DFT results

| Formula | Space group | Theory | Result |
|---|---|---|---|
| AuO4Sb | C2/c | r²SCAN | Au 5d orbital occupancy per atom 8.8; centre of gravity of the occupied Au 5d states with respect to the top of the valence band -3.35 eV; Sb 5s orbital occupancy per atom 0.8; centre of gravity of the occupied Sb 5s states with respect to the top of the valence band -8.14 eV; Sb 5p orbital occupancy per atom 1.1; centre of gravity of the occupied Sb 5p states with respect to the top of the valence band -4.87 eV |
| BaGeS3 | P21/c | r²SCAN+rVV10 | incompressibility 38 GPa |
| U2Pu3O10 | C2/m | r²SCAN+U | nearest-neighbour Pu–O distance 2.33 angstrom; nearest-neighbour U–O distance 2.34 angstrom |
| Ag2Cl2ITl | P21/m | r²SCAN+rVV10 | mh* (∥ b) 1.9 m_0; hole eff. mass (12° from a) 2.4 m_0; mh at 12° to the (001) plane normal 4.9 m_0 |
| C8H5Cl2NO | P21/c | r²SCAN+rVV10 | size of the N NMR quadrupolar coupling CQ 3.16 MHz; frequency of the uppermost N NQR line 2.66 MHz |
| BHf2Sn | R-3m | r²SCAN | spectral reflectance R(λ) at 450 nm 52 %; spectral reflectance R(λ) at 550 nm 51 %; spectral reflectance R(λ) at 633 nm 53 %; spectral reflectance R(λ) at 650 nm 53 % |
| CsKPo4 | P4/mmm | r²SCAN+rVV10 | N(EF) with SOC 0.39 per eV per atom |
| Ge4MnRh3Sr2 | P-4m2 | r²SCAN | size of the Mn NMR quadrupolar coupling CQ 27.0 MHz; frequency of the uppermost Mn NQR line 8.11 MHz |
| LiBaZr2F11 | I4/m | r²SCAN | shear modulus 32.4 GPa; Young modulus 83.3 GPa; negative ratio of transverse to axial strain 0.29; volumetric mass density 4.72 g/cm^3; bulk modulus of elasticity 65.4 GPa; AU 1.5 |
| copper(II) tantalate (CuTa2O6) | P-1 | r²SCAN+U | modulus of the Cu atomic spin moment with SO coupling 0.73 μB |
| InRh5S8 | F-43m | r²SCAN | ωp 0.40 eV; root-mean-square Fermi velocity 1.21 ×10⁵ m/s; interconnect figure of merit ρλ 443 ×10⁻¹⁶ Ω m²; current spin polarization -100 % |
| O4PdSr2 | I4/mmm | r²SCAN | atomic volume 13.9 Å³ per atom |
| CrO6V2 | P-1 | HSE06 | computed smallest direct gap 2.52 eV |
| Br6GdK3 | C2 | HSE06 | computed Eg 5.55 eV |
| Heusler InMnNi2 | - | r²SCAN | ⟨V_Bader⟩(Ni) 13.6 Å^3; ⟨V_Bader⟩(Mn) 11.7 Å^3; ⟨V_Bader⟩(In) 15.7 Å^3 |
| Bi2GeO5 | C2/c | r²SCAN | electron effective mass 0.80 m_0 |